First-principles data

Compound	Symmetry	System	Method	Remark	Result
rhombohedral BeCs₄P₂	R-3m, no. 166	(11-20) surface, 14.9 Å thick layer	hybrid DFT (HSE06)	-	CBM depth below vacuum 1.43 eV
orthorhombic Ni₅Ge₂	Cccm, no. 66	-	vdW-DF2	-	DOS near EF (about ±0.4 eV) 0.698 states/eV per atom
monoclinic Sn₂VS₅Se	Cm, no. 8	-	rVV10	-	lattice parameter a 13.28 angstrom; lattice parameter b 3.648 angstrom; unit cell dimension c 8.720 angstrom; theoretical density 4.265 g cm⁻³; average nearest-neighbor distance 2.497 angstrom; conventional unit-cell parameter β 103.4 deg
cubic SrGeF₆	Fm-3m, no. 225	-	HISS	doubtful	hole eff. mass (directional harmonic avg.) 6.403 m0
monoclinic Zr₇HfSi₈	Cm, no. 8	-	MS-PBEl	-	DOS near EF (about ±0.4 eV) 0.295 states/eV per atom
trigonal NbZr₂Hf₂S₁₀	P-3m1, no. 164	-	optB88-vdW	-	DOS near EF (about ±0.4 eV) 0.195 states/eV per atom
MnAuO3	P21/m	(100) surface, 8.9 Å film	DFT-PBEsol	not the ground state	magnetization M 0.60 Bohr magnetons per atom
orthorhombic GaCu₆Ge	Pmm2, no. 25	-	PET-OMAD-S (machine-learned potential)	-	V/N 12.1 A^3/atom
monoclinic Ta₂Mn₂O₇	C2/m, no. 12	P_Ta center, 1 out of 6	DFT-PBEsol	not the ground state	substitution energy E_sub 1.58 eV
trigonal Al₃Ga₃N₄As₂	P3m1, no. 156	-	DFT-PBEsol	-	DOS near EF (about ±0.4 eV) 0.150 states/eV per atom
tetragonal RhSrGeSi₂	I4mm, no. 107	neutral Va_Ge center, 25 atoms/cell	DFT (r2SCAN)	-	DOS near EF (about ±0.4 eV) 0.388 states/eV per atom
trigonal TaSi₂	P3₁12, no. 151	Sn_Si center, 1 out of 18	OFR2	doubtful: it includes the strain energy of another functional's geometry	substitution energy E_sub 1.62 eV
orthorhombic Co₄Rh₃Ru₅Mo₄	Fmm2, no. 42	-	hybrid DFT (HSE06)	-	DOS near EF (about ±0.4 eV) 0.463 states/eV per atom; mixing energy relative to MoRu₂Co and MoRh₂Co in the Pmm2 structure 58.53 meV atom⁻¹
kesterite SnZnCu₂S₄	-	Au_Sn center, 1 out of 4	r2SCAN+D3(BJ)-ATM	doubtful	substitution energy E_sub 2.13 eV
monoclinic Ti₆Zr₂Si₇Ge	Cm, no. 8	neutral Va_Zr center, 32 atoms/cell	HISS	-	DOS near EF (about ±0.4 eV) 0.333 states/eV per atom
orthorhombic GaPdY	Pnma, no. 62	(001) surface, 3.8 Å thick layer	r2SCAN+SOC	-	DOS near EF (about ±0.2 eV) 0.726 states/eV per atom